## orthorhombic ZnCdBr$_{4}$ (P222$_{1}$, no. 17)
r2SCAN results
average volume per atom: 32.8 A^3/atom

## hexagonal AlNiP (P6$_{3}$/mmc, no. 194), in the MgNiP lattice
BLYP results
electronic density of states near the Fermi level (within about 0.2 eV): 0.510 states/eV per atom
largest atomic spin magnetic moment: 0.000 μ_B

## trigonal AgCu$_{2}$Al$_{2}$ (P3m1, no. 156)
MS2 results
remark: doubtful: it includes the strain energy of another functional's geometry
ΔH$_{f}$: -0.13 eV atom⁻¹

## rhombohedral InAsO$_{3}$ (R3m, no. 160)
AFQMC results
cohesion energy: 4.309 eV atom⁻¹